First-principles data

| compound | space group | case | theory | remark | result |
|---|---|---|---|---|---|
| Si | Fd-3m | sheared along [001] on (110), cell otherwise free to relax | RPBE | - | true shear stress (at 21% shear strain) 14.3 GPa; true shear stress (at 24.5% shear strain) 15.7 GPa; true shear stress (at 28% shear strain) 16.4 GPa; true shear stress (at 31.5% shear strain) 16.1 GPa; true shear stress (at 35% shear strain) 14.4 GPa |
| Al | Fm-3m | sheared along [110] on (001), cell otherwise free to relax | r2SCAN meta-GGA | past the first instability in r2SCAN | true shear stress (at 21% shear strain) 6.88 GPa; true shear stress (at 22.5% shear strain) 6.91 GPa; true shear stress (at 24.5% shear strain) 6.86 GPa; true shear stress (at 28% shear strain) 6.46 GPa |
| AlN | P6_3mc | ordered alloy with Sc substituting for 1 of 8 Al atoms, WZ structure, P3m1 Al7ScN8 cell, charge state q = 0, (10-10)[-12-10] shear loading, other σij = 0 | r2SCAN meta-GGA | - | true shear stress (at 21% shear strain) 14.0 GPa; true shear stress (at 24.5% shear strain) 13.6 GPa |
| C | P6_3/mmc | graphite-like structure, under pure shear stress on (0001) along [1-100] | optB88-vdW | so low a stress is rough, and there may be a later peak | true shear stress (at 1.4% shear strain) 0.05 GPa; true shear stress (at 3.5% shear strain) 0.12 GPa; true shear stress (at 5.2% shear strain) 0.17 GPa; true shear stress (at 6.1% shear strain) 0.18 GPa; true shear stress (at 6.6% shear strain) 0.18 GPa; true shear stress (at 7% shear strain) 0.18 GPa |
| GaN | P63mc | wurtzite structure, in shear on (11-20) along [0001], other stresses relaxed | r2SCAN meta-GGA | - | true shear stress (at 1.4% shear strain) 1.34 GPa; true shear stress (at 3.5% shear strain) 3.38 GPa; true shear stress (at 7% shear strain) 6.75 GPa; true shear stress (at 10.5% shear strain) 10.1 GPa; true shear stress (at 14% shear strain) 13.4 GPa; true shear stress (at 17.5% shear strain) 16.6 GPa |
| SiC | F-43m | in shear on (111) along [-1-12], other stresses relaxed | r2SCAN meta-GGA | - | true shear stress (at 33.2% shear strain) 51.7 GPa; true shear stress (at 35% shear strain) 45.9 GPa |
| TaN | P-6m2 | WC-type, (11-22)[-1-123] shear, other stress components relaxed | RPBE | - | true shear stress (at 21% shear strain) 58.2 GPa; true shear stress (at 24.5% shear strain) 63.9 GPa; true shear stress (at 28% shear strain) 65.2 GPa; true shear stress (at 29.8% shear strain) 63.6 GPa; true shear stress (at 31.5% shear strain) 57.8 GPa |
| Mo | Im-3m | sheared along [1-10] on (110), cell otherwise free to relax | RPBE | - | true shear stress (at 1.4% shear strain) 2.06 GPa; true shear stress (at 3.5% shear strain) 5.15 GPa; true shear stress (at 7% shear strain) 9.96 GPa; true shear stress (at 10.5% shear strain) 14.0 GPa; true shear stress (at 14% shear strain) 16.6 GPa; true shear stress (at 15.9% shear strain) 17.0 GPa |
| GaAs | F-43m | ordered alloy with Zn on 1 of 8 Ga sites, neutral Ga7ZnAs8 cell of symmetry F-43m, in shear on (111) along [11-2], other stresses relaxed | r2SCAN meta-GGA | - | true shear stress (at 21% shear strain) 4.82 GPa; true shear stress (at 24.5% shear strain) 5.28 GPa; true shear stress (at 28% shear strain) 5.64 GPa; true shear stress (at 31.5% shear strain) 5.92 GPa; true shear stress (at 35% shear strain) 6.11 GPa; true shear stress (at 38.5% shear strain) 6.13 GPa |
| Ge | Fd-3m | in shear on (001) along [110], other stresses relaxed | r2SCAN meta-GGA | - | true shear stress (at 21% shear strain) 10.6 GPa; true shear stress (at 24.5% shear strain) 11.3 GPa; true shear stress (at 26.8% shear strain) 11.4 GPa; true shear stress (at 28% shear strain) 11.3 GPa; true shear stress (at 29.8% shear strain) 11.1 GPa; true shear stress (at 31.5% shear strain) 10.8 GPa |
| Rh | Fm-3m | sheared along [1-10] on (111), cell otherwise free to relax | r2SCAN meta-GGA | - | true shear stress (at 1.4% shear strain) 2.02 GPa; true shear stress (at 3.5% shear strain) 4.96 GPa; true shear stress (at 7% shear strain) 9.36 GPa; true shear stress (at 10.5% shear strain) 12.7 GPa; true shear stress (at 12.2% shear strain) 13.7 GPa; true shear stress (at 14% shear strain) 14.1 GPa |